Calculated properties

[ωB97M-V/SMD//B3LYP-D4] TS2, aqueous H₃PO₄ attack cleaving Ge-N in the cluster GeF₃-NHGe(OH)₃ (oxidized surface of a nitride of Ge), 3 further explicit waters, etchant at 1 mol/L, associative path; at this point: H transfer: Ge-N Wiberg bond order (bond to the leaving group) = 0.68, intrinsic atomic orbital charge on the central Ge = 1.86 e, intrinsic atomic orbital charge on the leaving N = -0.98 e
[DFT-r2SCAN] a-InGaO (In:Ga = 1:2), O atom (bonded to 2 In and 2 Ga; 3.16 Å from the defect) at an O vacancy holding two H (charge +2; as one H on metal and a hydroxyl; the missing O was bonded to 3 Ga; nearest metals Ga at 1.8 Å, Ga at 2.3 Å, Ga at 2.7 Å, Ga at 3.0 Å and Ga at 3.0 Å) (remark: not checked against measurements; a learned potential made the glass; without the cell's charged background, about 0.2 eV higher per unit of positive charge; with the core hole its sign may differ): initial-state O 1s binding-energy shift (relative to its element's mean in the defect-free film) = 0.44 eV, initial-state O 1s binding-energy shift (relative to the same atom without the defect) = -0.07 eV
[RPBE on r²SCAN geometries] CoSi₂ (space group Fm-3m), Y diffusion via vacancies, on Co's site, paired with a vacancy of Co (remark: the same calculation in r2SCAN missed its lab check): activation energy of diffusion at a fixed vacancy concentration = 0.90 eV
[a mean-field microkinetic model on optB88-vdW//rev-vdW-DF2 (worse than guessing on published processes)] thermal ALD of ZrSi2 on Si-terminated ZrSi2(021) (axes c < a < b) from ZrCpCl3, then Si2Cl6, then H2, doses: 10 Pa for 2 s then 100 Pa for 10 s then 100 Pa for 10 s, with 5 s purges (remark: this model missed its lab check; the model has no sink for the precursor's carbon, so any that stays limits growth; no growth of ZrSi2, with solid C favoured; that may be false, as this functional puts deposition too far uphill): net Si growth per cycle (400 °C) = 0.095 atoms/nm², net Zr growth per cycle (400 °C) = 0.051 atoms/nm²
[HSE06+D3(BJ)//r²SCAN+rVV10] 2-atom Mg cluster on bare β-Si₃N₄(0001), lowest form found, unreacted with the surface (remark: the same calculation in r2SCAN+rVV10 missed its lab check; the intact adatom is only metastable; the surface is metastable, as it has a lower form): binding energy per atom against isolated adatoms (positive if bound) = -0.04 eV, energy to detach one atom as an isolated adatom = -0.08 eV
[rev-vdW-DF2] solid Cr(C7H5F3)(CO)3 (C7H5F3 has SMILES FC(F)(F)c1ccccc1), molecular crystal, space group P21/c, 4 formula units per primitive cell: density = 1.853 g/cm³, lattice constant along the unique axis = 11.450 Å, lowest optical phonon wavenumber at Γ = 24 cm-1
[rev-vdW-DF2] reaction AlH(CH3)2* → AlH(CH3)* + CH3* on Al/Ni-terminated NiAl(110) precovered with 2.4 dmap per nm², 1.64 nm² cell, dmap: 1-dimethylamino-2-propoxide (remark: this method missed its lab check on clean surfaces' barriers; the layer has a lower arrangement that the search missed; any barrier to entering the layer is left out): energy of the transition state relative to the gas-phase reactant = -0.91 eV
[harmonic transition-state theory on RPBE//rev-vdW-DF2] the reaction Ru(cyclo[C(CHCH3)CHCHCHCHCH])* → Ru* + cyclo[C(CHCH3)CHCHCHCHCH]* on Ru(0001) (remark: an adsorbate's ring lies on the surface, and has nearly left its metal): log10 of the forward rate constant in s⁻¹ (200 °C) = 7.9, log10 of the forward rate constant in s⁻¹ (300 °C) = 8.7, log10 of the forward rate constant in s⁻¹ (400 °C) = 9.2
[r²SCAN ΔSCF] zinc-blende InP (space group F-43m), O-for-P substitution next to a Be-for-In substitution, charge 0, atom: Be with 3 P at 2.14 Å, part of the defect (remark: such values missed their lab check, which had only other elements; one k-point can split like atoms by about 0.3 eV; functionals differ on Be's initial-state shifts): initial-state part of the Be 1s shift (relative to Be on In's site at charge -1) = 0.37 eV, final-state (screening) part of the Be 1s shift (relative to Be on In's site at charge -1) = 0.19 eV
[r²SCAN on HSE06 geometries] w-AlN, Ca-for-Al substitution next to a C-for-N substitution, charge +1, spin 1/2, about Cs symmetry, nucleus: N with 4 Al at 1.87 to 1.90 Å, 5.18 Å from the atom with the most spin (remark: this charge is never the stable one): quadrupole coupling eQVzz/h of ¹⁴N = 0.38 MHz, net spin on the atom (in its Voronoi cell) = -0.052 electrons
[r²SCAN+rVV10] amorphous GeS2, reaction S-S + HBr → S-Br + H-S of one molecule with one S-S bond, at one 2.06 Å bond picked for a low product, with the attacked S bonded to 1 S and 1 Ge, and the leaving S to 1 S and 1 Ge at an angle of 114° to the bond, with the molecule beside it, before it reacts (remark: a learned potential made the glass): distance from the attacked S to the leaving S = 2.06 Å, distance from the attacked S to the molecule's Br = 3.68 Å, distance from the molecule's Br to the transferred H = 1.43 Å, distance from the leaving S to the transferred H = 5.83 Å
[r²SCAN+rVV10] hydroxylated α-cristobalite SiO₂(101) (single silanols, 4.9 OH/nm²), gain peak (mostly the O-H stretch of weakly hydrogen-bonded OH bonded to Hf and Si) in the infrared difference spectrum (after less before, reacting groups only, field normal to the surface, 20 cm-1 line width) of the step O-HfBr3* + NH3 → O-HfBr2(NH2)* + HBr (earlier: HfBr4 binds at O-H and loses Br as HBr), 1.6 nm² cell (remark: such values missed their lab check in r2SCAN+rVV10; the product may have lower forms): harmonic wavenumber = 3660 cm-1
[r²SCAN+rVV10] freestanding (101)-oriented tetragonal ZrO₂ (P42/nmc) thin film with a thickness of 6 cation layers, indexed on a 3.6 × 3.6 × 5.2 Å cell, with 2 H2O taken up on each face, doped with 2 N for O and 1 O vacancy per 45 Å² cell, dopants in the outermost cation layer (remark: not checked against measurements): mean number of cations bound to NH2 = 1.5, mean bond length of NH2 = 2.21 Å, mean Bader charge of NH2 = -0.61 e, shortest distance from N to N = 3.01 Å, shortest distance from N to O vacancy = 2.13 Å, mean change in the bond vectors far from the dopants = 0.02 Å
[DFT-HSE06] c-Si, interstitial Cu next to substitutional Ge, charge 0, spin 1/2, about C2v symmetry, nucleus: Si with 4 Si at 2.36 Å, 4.71 Å from the atom with the most spin, mean of 2 alike (remark: probably depends on the cell's size; the isotropic part lacks core polarization): principal ²⁹Si hyperfine value (smallest in size) = -26.4 MHz, principal ²⁹Si hyperfine value (middle in size) = -26.4 MHz, principal ²⁹Si hyperfine value (largest in size) = -27.5 MHz
[transition-state theory with Eckart tunneling on ωB97M-V//ωB97X-D3(BJ)] homogeneous gas-phase protolytic reaction between WO(CH₃O)F₃ and CH₃OH producing WO(CH₃O)₂F₂ and HF (remark: this method missed its lab check on rates; overstated, as the saddle lies below the reactants): log10 of the rate constant in cm³ molecule⁻¹ s⁻¹ (100 °C, high-pressure limit) = -14.3, log10 of the rate constant in cm³ molecule⁻¹ s⁻¹ (200 °C, high-pressure limit) = -14.5, log10 of the rate constant in cm³ molecule⁻¹ s⁻¹ (300 °C, high-pressure limit) = -14.5, log10 of the rate constant in cm³ molecule⁻¹ s⁻¹ (400 °C, high-pressure limit) = -14.6
[r²SCAN+rVV10 with PBEsol's Born charges and ε∞] rutile-phase TiO₂ in which, per 16 formula units, Sb occupies 4 of the Ti sites and 1 Ti site is left empty, lowest arrangement found, stress-free, space group C2/m, the ideal rutile cell's axes a ≤ b, single domain at 0 K and fixed strain (remark: this method missed its lab check; the rutile cell can't hold a distortion that may lower it; functionals disagree over twofold along one direction; undoped rutile TiO2 comes out much too soft): lowest principal static permittivity = 57.0, middle principal static permittivity = 60.4, highest principal static permittivity = 127
[r²SCAN+rVV10] Mo(CO)₆ adsorbed on chlorinated rutile TiO₂(110) with 2.6 terminal and 2.6 bridging Cl per nm², coverage 0.87 per nm², intact: deformation energy of the surface = 0.11 eV, deformation energy of the adsorbate = 0.06 eV, interaction energy of the deformed adsorbate and surface = -1.05 eV, nonlocal dispersion term of the adsorption energy = -0.51 eV
[HSE06-D3(BJ)//r²SCAN+rVV10] tetragonal SrTiO₃(001) (SrO termination), hydroxylated: 3.3 nm⁻² OH bridging two Sr, 3.3 nm⁻² lattice OH, etch step *Sr + *OH + HF(g) + HF(g) → *Sr-F + HF(g) + H2O(g) (HF turning OH into H2O, with a second HF as the proton's relay, with its F going to Sr), 1.21 nm² cell (remark: not checked against measurements; other bonds change too; the surface is metastable, as it has a lower form): reaction energy (from the separated reactants to the separated products) = 0.00 eV, reaction energy (from the separated reactants to the adsorbed products, before desorption) = -2.82 eV
[DD-PBE0 on HSE06 geometries] wurtzite ZnO, Na-for-Zn substitution next to a N-for-O substitution, charge -1, spin 1/2, about C3v symmetry, nucleus: Zn with 1 N at 1.93 Å and 3 O at 1.98 to 2.01 Å, 1.93 Å from the atom with the most spin, mean of 3 alike: quadrupole coupling eQVzz/h of ⁶⁷Zn = -17.3 MHz, net spin on the atom (in its Voronoi cell) = 0.011 electrons
[PBEsol ΔSCF on r²SCAN+rVV10 geometries] clean W(110), C atom (in C2H4; bonded to 2 H and C, and to 3 W of the surface) of the adsorbed product of the step Et* → CH2=CH2* + H* (earlier: Et is adsorbed alone), coverage 0.88 per nm² (remark: its lab check passed, but had no case like this; the product may have lower forms): core-level C 1s binding energy (from the Fermi level, calibrated to one measured line) = 284.75 eV
[RPBE on r²SCAN geometries] TiTaN₂ (space group I4₁/amd), vanadium-for-Ti substitution, an ordered alloy (remark: not checked against measurements): solution energy (against bulk V and bulk Ti) = 1.50 eV
[DFT-r2SCAN] Ta2N (space group P-31m), Na migration by the vacancy mechanism, on Ta's site, paired with a vacancy of Ta (remark: not checked against measurements; activation energies built on it missed their lab check): migration barrier (within the (001) plane) = 4.11 eV, upper bound on the migration barrier (in all three dimensions) = 4.59 eV, top of the highest hop in which the guest moves (above the lowest guest-vacancy pair) = 1.65 eV
[DFT-r2SCAN] GeTe (space group R3m), polar rhombohedral structure, in biaxial tension in (10-10), equal strains in the plane, free along its normal (remark: past the first instability in r2SCAN): lowest phonon frequency (over a small supercell's wavevectors without the translations, negative if imaginary, at 6% biaxial strain) = 1.21 THz, lowest phonon frequency (over a small supercell's wavevectors without the translations, negative if imaginary, at 8% biaxial strain) = 1.11 THz, lowest phonon frequency (over a small supercell's wavevectors without the translations, negative if imaginary, at 14% biaxial strain) = 0.48 THz
[r²SCAN with semicore states] amorphous In-Ga-Zn oxide (In:Ga:Zn = 1:2:1), O atom (bonded to 1 In, 1 Ga and 1 Zn at 1.79 to 2.14 Å), defect-free, quenched sample 6 (remark: such values missed their lab check; a learned potential made the glass): quadrupole coupling C_Q of ¹⁷O = 5.85 MHz